According to HISS, AlPt$_{2}$Rh [P4/mmm, no. 123] has a lowest q = 0 optical phonon frequency ν$_{opt}$ (minus sign if imaginary) of 102.3 cm-1.

According to hybrid DFT (HSE06), NaGaO2 [I-42d] has a lowest q = 0 optical phonon frequency ν$_{opt}$ (minus sign if imaginary) of 147.5 cm-1.

At the HSE12s level, AlInSc [F-43m, no. 216] shows a lowest q = 0 optical phonon frequency ν$_{opt}$ (minus sign if imaginary) of 168.2 cm-1.

According to HSE06+D3(BJ), I$_{2}$O [I4$_{1}$/amd, no. 141] has a lowest q = 0 optical phonon frequency ν$_{opt}$ (minus sign if imaginary) of -60.15 cm-1.

At the DFT (r2SCAN) level, As$_{3}$B$_{4}$Bi$_{3}$In$_{2}$ [P3m1, no. 156] shows a lowest q = 0 optical phonon frequency ν$_{opt}$ (minus sign if imaginary) of 31.74 cm-1.

At the hybrid DFT (HSE06) level, Al$_{3}$Sc$_{2}$Zn [R-3m, no. 166] shows a lowest q = 0 optical phonon frequency ν$_{opt}$ (minus sign if imaginary) of 121.4 cm-1.

According to CHGNet 0.3.0 (machine-learned potential), Cr$_{3}$Ge [Pm-3n, no. 223] (ε$_{biax}$ = -4.5% in the (111) plane) has a lowest q = 0 optical phonon frequency ν$_{opt}$ (minus sign if imaginary) of 99.63 cm-1.

According to DFT-LDA, Ba$_{2}$NPSr [P4/mmm, no. 123] has a lowest q = 0 optical phonon frequency ν$_{opt}$ (minus sign if imaginary) of -126.2 cm-1.